Computed values

WS2, sheet | PBE (remark: without LO-TO splitting) | top optical phonon 426 cm-1
monoclinic TaWN2 (space group Cm), +1.6% biaxial strain in the (001) plane | MACE-MPA-0 (machine-learned potential) | energy relative to the unstrained cell 5.130 meV/atom | mean in-plane stress, positive in tension 4.292 GPa
monoclinic AlTaO4 (space group C2/m), +1.5% uniaxial strain along [010] | PBE | energy relative to the unstrained cell 2.185 meV/atom | uniaxial stress, positive in tension 4.052 GPa
In3GaPAs3 (space group Pmm2), -3% biaxial strain in the (001) plane, other dimensions held | PBEsol | mean distance to the nearest neighbour 2.455 Å | shortest distance from In to its first shell of neighbours 2.494 Å | longest distance from In to its first shell of neighbours 2.586 Å
half-Heusler ZrCoAs | MACE-MPA-0 (machine-learned potential) | volume 16.6 Å³/atom
monoclinic GeBiSbTe4 (space group C2/m), -2% biaxial strain in the (001) plane | PBE | lattice constant a 26.38 Å | lattice constant b 4.258 Å | lattice constant c 7.720 Å | density 7.045 g/cm³ | mean distance to the nearest neighbour 2.996 Å | shortest distance from Bi to its first shell of neighbours 3.072 Å
cubic WSe3 (space group Pm-3m) | PET-MAD-S 1.6 (machine-learned potential) (remark: without LO-TO splitting) | top optical phonon 233 cm-1
tetragonal LiPt6Zn (space group P4/mmm) | PET-OMAD-S (machine-learned potential) | elastic constant C44 110.0 GPa
tetragonal NaYAsBr (space group P4/mmm), -1% biaxial strain in the (001) plane | optB88-vdW (remark: doubtful) | density of states within about 0.2 eV of the Fermi level 0.028 states/eV per atom
orthorhombic MgZnO2 (space group Pmc2_1), +0.8% uniaxial strain along [100] | LDA (remark: doubtful) | hole mass (harmonic mean over directions) 1.114 m_e
Hf3Zr2S10, sheet, +1% uniaxial strain along a shortest lattice vector | RPBE | ionization energy 6.40 eV
Sn3SiC2 (space group P3m1), +1.2% biaxial strain in the (0001) plane | r2SCAN | computed band gap 0.00 eV